DFT results

According to r²SCAN on HSE06 geometries, P on Si's site next to interstitial H in 4H-SiC (space group P63mc) (4H polytype, charge +1, spin 1/2, on the hexagonal site of Si, about C3v symmetry, nucleus: C with 1 P at 1.77 Å and 3 Si at 1.92 to 1.93 Å, 1.77 Å from the atom with the most spin, mean of 3 alike) (remark: this charge is never the stable one; in a test radical the isotropic part was over 25% off the all-electron value) has an isotropic ¹³C hyperfine coupling constant of 20.7 MHz and an axial component b of the carbon-13 hyperfine tensor (A∥ = a + 2b) of 5.06 MHz.